DFT results

[r²SCAN+rVV10] Pd(111)/BaGeO3(001) interface (remark: this method failed a lab check: work of separation): work of separation = 0.98 J/m²
[r²SCAN+rVV10] Bi(0001)/rock salt-structured VN(001) interface: spacing = 2.82 Å
[r²SCAN+rVV10 with HSE06 band edges] AgAlTe2(103) on an AgGaTe2(103) substrate, fit 3 (remark: not checked against measurements): valence offset (film less substrate) = -0.30 eV, conduction offset (film less substrate) = 0.60 eV
[r2SCAN] Sm on AlSb(001): interface energy = -2.56 J/m²
[r²SCAN+rVV10 with HSE06 band edges] Ir(001) on Sn-ended CaSnO3(010) (orthorhombic perovskite structure): electron barrier = 1.85 eV
[r²SCAN with HSE06 band edges] largely disordered Mo3Ca on amorphous HfSiO4 with 4.5 O/nm² between them (remark: a learned potential made the glass; doubtful): hole barrier = 4.987 eV
[HSE06] BAs(100) on a BeS(100) substrate, fit 3 (remark: this method missed its lab check): valence offset (film less substrate) = 3.07 eV, conduction offset (film less substrate) = 0.75 eV
[HSE06 + spin-orbit coupling] ZnS0.6875Te0.3125/Ge on Ge(110) (remark: this method failed a lab check: barrier for electrons): electron barrier from the first layer into the second = -0.069 eV
[r²SCAN+rVV10] Fm-3m TiN(100) on C2/c Bi2Se3O10(11-1): shortest distance across = 2.05 Å, interface dipole = -1.05 eV
[r²SCAN+rVV10] Au(110)/FeSi2(110) interface (remark: this method failed a lab check: work of separation): work of separation = 2.70 J/m²
[r2SCAN] crystalline Nb3Tc gate on Al2O3, interfacial oxygen 7 nm⁻² (remark: a learned potential made the glass; this method failed its lab check): effective work function = 4.586 eV
[r²SCAN+rVV10] Hf3Te2(001)/ZnTe(110) interface: shortest distance across = 3.83 Å, interface dipole = -0.08 eV